Simulation summary

Crystal	Case	Method	Remark	Result
silicon adsorption system on fcc rhodium (100) with one adsorbed atom per cell	116 Å² surface cell	r2SCAN + Boltzmann transport	this method missed its lab check	1 - p (0 for a specular surface) 0.522; excess resistivity × film thickness per surface, thick-film limit 3.47 μΩ cm nm; diffuse electron scattering cross section per defect 13.0 Å²; Δ(ρt) relative to the clean surface, per defect per nm² 0.87 μΩ cm nm
hydrogen adsorption system on fcc iridium (110) with one adsorbed atom per cell	125 Å² surface cell	PBEsol + Boltzmann transport	the same calculation in r2SCAN missed its lab check	1 - p (0 for a specular surface) 0.525; excess resistivity × film thickness per surface, thick-film limit, mean over current directions 3.65 μΩ cm nm; excess resistivity × film thickness per surface, thick-film limit, for current flow along [1-10] 2.73 μΩ cm nm; excess resistivity × film thickness per surface, thick-film limit, for current flow along [001] 4.57 μΩ cm nm; diffuse electron scattering cross section per defect 4.6 Å²; Δ(ρt) relative to the clean surface, per defect per nm² 0.32 μΩ cm nm
CsCl-type RhAl(110) under a thin melt-quenched SiC layer	layer of 44 atoms per nm², mean of 2 samples, 100 Å² surface cell	PBEsol + Boltzmann transport	the same calculation in r2SCAN missed its lab check on pure metals; a learned potential made the layer; a wider cell would probably scatter more	1 - p (0 for a specular surface) 0.616; excess resistivity × film thickness per surface, thick-film limit, mean over current directions 17.07 μΩ cm nm; excess resistivity × film thickness per surface, thick-film limit, for current flow along [001] 22.16 μΩ cm nm; excess resistivity × film thickness per surface, thick-film limit, for current flow along [1-10] 11.97 μΩ cm nm
CsCl-type NiAl(110) with an ordered adlayer of one H atom per primitive surface cell	primitive surface cell	PBEsol + Boltzmann transport	the same calculation in r2SCAN missed its lab check on pure metals; the layer's order was imposed; the layer has no moiré or disorder to scatter from	1 - p (0 for a specular surface) 0.783; excess resistivity × film thickness per surface, thick-film limit, mean over current directions 10.79 μΩ cm nm; excess resistivity × film thickness per surface, thick-film limit, for current flow along [001] 7.62 μΩ cm nm; excess resistivity × film thickness per surface, thick-film limit, for current flow along [1-10] 13.94 μΩ cm nm
thin melt-quenched Al2O3 liner on CsCl-type OsAl(110)	layer of 49 atoms per nm², mean of 2 samples, 102 Å² surface cell	PBEsol with spin–orbit coupling + Boltzmann transport	the same calculation in r2SCAN missed its lab check on pure metals; a learned potential made the layer; the bare face reconstructs in this cell	1 - p (0 for a specular surface) 0.709; excess resistivity × film thickness per surface, thick-film limit, mean over current directions 8.24 μΩ cm nm; excess resistivity × film thickness per surface, thick-film limit, for current flow along [001] 6.38 μΩ cm nm; excess resistivity × film thickness per surface, thick-film limit, for current flow along [1-10] 10.10 μΩ cm nm
Si/W(100) (bcc) with one Si adatom per cell	161 Å² surface cell	PBEsol + Boltzmann transport	the same calculation in r2SCAN missed its lab check; the bare face reconstructs in this cell	1 - p (0 for a specular surface) 0.663; excess resistivity × film thickness per surface, thick-film limit 11.48 μΩ cm nm; diffuse electron scattering cross section per defect 29.7 Å²; Δ(ρt) relative to the clean surface, per defect per nm² 5.13 μΩ cm nm
fcc Cu(100) with a N coverage of 4.9 atoms/nm², randomly deposited and annealed	mean of 2 samples, 102 Å² surface cell	LAK + Boltzmann transport	the same calculation in r2SCAN missed its lab check; some of the deposited atoms didn't stay	1 - p (0 for a specular surface) 0.631; excess resistivity × film thickness per surface, thick-film limit 7.20 μΩ cm nm
Al-terminated θ-CuAl2(101) with a flat, clean surface	cut with its top layer 1.19 Å above the next (Al) layer, primitive surface cell	r2SCAN + Boltzmann transport	this method missed its lab check on pure metals	1 - p (0 for a specular surface) 0.957; excess resistivity × film thickness per surface, thick-film limit, mean over current directions 14.38 μΩ cm nm; excess resistivity × film thickness per surface, thick-film limit, for current flow along [010] 15.77 μΩ cm nm; excess resistivity × film thickness per surface, thick-film limit, for current flow along [10-1] 12.99 μΩ cm nm; 1 - p, unrelaxed (0 for a specular surface) 1.000; dρ/d(1/t) per surface in the thick-film limit for specularity parameter p = 0 15.02 μΩ cm nm